a hole-induced peroxide defect (self-trapped holes, net charge +2) in amorphous InGaZnO$_4$ generated by melt quenching at 3 K/ps (on atoms within a few Å of an O site at the VBM, initially bonded to Zn (1.86 Å), In (2.03 Å) and In (2.10 Å)) was studied in r2SCAN meta-GGA (remark: a learned potential made the glass; not checked against measurements, and a related check on crystals missed; a single hole may be bound too weakly; one site in one model), where its trap depth E$_c$ − E$_t$ (2+/+) equals 0.97 eV and its trap level E$_t$ − E$_v$ (2+/+) equals 0.47 eV.